Calculated properties

Within r²SCAN with half a core hole, an O atom (of a hydroxyl; neighbours Ga at 2.00 Å (which has 5 O), In at 2.19 Å (5 O), In at 2.40 Å (6 O); H at 0.986 Å; 0.99 Å from the defect) at interstitial H (charge +1; as a hydroxyl; nearest metals Ga at 2.5 Å, In at 2.6 Å, Ga at 2.6 Å, In at 2.7 Å and In at 2.9 Å) in amorphous indium gallium oxide with an atomic In:Ga ratio of 1:2 (remark: such values missed their lab check; a learned potential made the glass) is found to have a shift of the onset of the O K-edge absorption (relative to the same atom without the defect) of 1.92 eV and a shift of the centroid of the O K-edge absorption (relative to the same atom without the defect) of 1.17 eV.

Within DFT-r2SCAN, carbon substituting for silicon with added fluorine close to the interface of SiO2 with the (0001) and (000-1) faces of 4H-SiC (5.8 Å deep in 4H-SiC, interface 1, Si-face (0001) 4H-SiC/SiO2) (remark: one site in one model; includes a wider rearrangement of the stack; not checked against measurements) is found to have a binding energy (positive if bound) relative to a free F atom (Fermi level at the VBM of 4H-SiC) of 2.10 eV.

Be on Ga's site in β-Ga2O3 (C2/m) (on the Ga site with 4 O neighbours at a mean 1.84 Å, net spin 1 μB at charge 0 and 0 μB at charge -1) was studied in DFT-r2SCAN, where its mass-weighted displacement ΔQ between the charge states (0/-1) equals 2.12 amu^½ Å and its largest displacement of an atom between the charge states (0/-1) equals 0.23 Å.

Within RPBE at r²SCAN's lattice, the B–vacancy complex (B_Al–V_N) in AlN (Cs geometry, charge q = +1) is found to have a mean distance from B to 3 N neighbours (for the defect's B) of 1.532 Å.

gaseous InMe2(CH2SiMe3) (name: dimethyl(trimethylsilylmethyl)indium) was studied in binary-encounter-Bethe (BEB) theory on G0W0 levels//ωB97X-D3(BJ) (remark: not checked against measurements), where its total electron-impact ionization cross section at 10 eV equals 0.355 Å², its total electron-impact ionization cross section at 12 eV equals 1.44 Å², its total electron-impact ionization cross section at 15 eV equals 4.42 Å², its total electron-impact ionization cross section at 20 eV equals 10.9 Å², its total electron-impact ionization cross section at 30 eV equals 19.8 Å² and its total electron-impact ionization cross section at 50 eV equals 26.6 Å².

Within DD-PBE0 on HSE06 geometries, Ge on Si's site next to S on O's site in alpha-quartz SiO2 (P3221) (charge -1, spin 1/2, about C1 symmetry, nucleus: O with 2 Si at 1.60 to 1.62 Å, 4.24 Å from the atom with the most spin) (remark: a lower, rearranged state exists) is found to have an isotropic ¹⁷O hyperfine coupling a of -5.80 MHz, an axial ¹⁷O hyperfine coupling b (A∥ = a + 2b) of -1.02 MHz, a quadrupole coupling eQVzz/h of ¹⁷O of -5.10 MHz and a net spin on the atom (in its Voronoi cell) of 0.006 electrons.

A C atom (in C2H6Al; bonded to 3 H and Al; C-Al 1.98 Å) of the adsorbed product of the step O-H* + AlMe3 → O-AlMe2* + CH4 on hydroxylated monoclinic HfO2(-111), with 2.3 terminal OH, 2.3 bridging OH and 2.3 H2O per nm² (coverage 0.76 per nm²) was studied in r²SCAN ΔSCF on r²SCAN+rVV10 geometries (remark: not checked against measurements; the product may have lower forms), where its core-level C 1s binding-energy shift (relative to C bonded to 3 H and Al in gaseous AlMe3) equals -1.26 eV, its initial-state part of the C 1s shift (relative to C bonded to 3 H and Al in gaseous AlMe3) equals -0.08 eV and its final-state (screening) part of the C 1s shift (relative to C bonded to 3 H and Al in gaseous AlMe3) equals -1.18 eV.

A surface O atom (bonded to 3 La, and to Ti of the adsorbate; 1.0 Å below the adsorbate-free surface's top heavy atom) beside the adsorbed product of the step O-H* + TiCl4 → O-TiCl3* + HCl on hydroxylated h-La2O3(0001) with 10.0 OH nm⁻² (adsorbed at an areal density of 0.83/nm²) was studied in r²SCAN+rVV10 (remark: one of several forms of this termination; the surface is metastable, as it has a lower form; the product may have lower forms), where its shortest bond length O-La equals 2.51 Å, its longest bond length O-La equals 2.60 Å and its bond length O-Ti (to the adsorbate) equals 1.77 Å.